Computed values

With r2SCAN meta-GGA, we obtain for C-site F impurity at the basal 90° Shockley partial dislocation with Si core in hexagonal SiC (P6₃mc, #186) (4H polytype, Burgers vector 1/3⟨1-100⟩, line along ⟨11-20⟩, glide plane (0001), core structure: glide set, with the double-period reconstruction, one defect per 12.3 Å of line) (remark: this method missed its lab check in Si) a binding energy to the dislocation (positive if they attract, charge +1) of 2.34 eV, a binding energy to the dislocation (positive if they attract, charge 0) of 3.08 eV and a binding energy to the dislocation (positive if they attract, charge -1) of 3.62 eV. Calculations on interstitial B at the perfect screw dislocation in Si (Fd-3m) (Burgers vector 1/2⟨110⟩, line along ⟨110⟩, core structure: glide set, reconstructed with a double period, one defect per 15.4 Å of line) with HSE06 on r2SCAN geometries (remark: the same calculation in r2SCAN missed its lab check) yield a binding energy to the dislocation (positive if they attract, Fermi level 0.22 eV above the valence band) of 1.65 eV and a binding energy to the dislocation (positive if they attract, Fermi level 0.95 eV above the valence band) of 2.82 eV. Calculations on molybdenum on the tungsten site at a pure edge dislocation with Burgers vector along ⟨100⟩ in cubic W (Im-3m, #229) (b = ⟨100⟩, line direction ⟨011⟩, slip plane (011), defect spacing of 8.9 Å along the line) with DFT (PBEsol) (remark: the same calculation in r2SCAN missed its lab check) yield a binding energy to the dislocation (positive if they attract) of 0.20 eV. With HSE06 on r2SCAN geometries, we obtain for interstitial Mg at the threading mixed (a+c) dislocation in hexagonal GaN (P6₃mc, #186) (slip vector 1/3⟨11-23⟩, slip plane (1-100), line sense [0001], minimum-energy core found, single defect in a cell 10.4 Å long along the line) (remark: the same calculation in r2SCAN missed its lab check in Si; the core shifts or is rebuilt, so it depends on the defects' spacing; may not be converged with the cell's size) a binding energy to the dislocation (positive if they attract, Fermi level at mid-gap, charge 0 at the core and +2 in the bulk) of 3.85 eV and a binding energy to the dislocation (positive if they attract, charge +2) of 3.60 eV. Calculations on the As vacancy at the As-core 90° Shockley partial in cubic GaAs (F-43m, #216) (Burgers vector 1/6⟨112⟩, line along ⟨110⟩, glide plane (111), core structure: glide set, with the double-period reconstruction, one defect per 16.0 Å of line) with HSE06 on r2SCAN geometries (remark: the same calculation in r2SCAN missed its lab check in Si; includes the potential of a charged line, which depends on the cell; a neighbour fills the vacancy at the core or in the bulk) yield a binding energy to the dislocation (positive if they attract, Fermi level 0.25 eV above the valence band) of 1.48 eV and a binding energy to the dislocation (positive if they attract, Fermi level 1.11 eV above the valence band) of 3.12 eV. Calculations on Mo-site P impurity at the screw dislocation (b = 1/2⟨111⟩) in cubic Mo (Im-3m, #229) (b = 1/2⟨111⟩, line direction ⟨111⟩, defect spacing of 8.1 Å along the line) with r2SCAN on PBEsol geometries (remark: this method missed its lab check in other metals) yield a binding energy to the dislocation (positive if they attract) of 0.98 eV.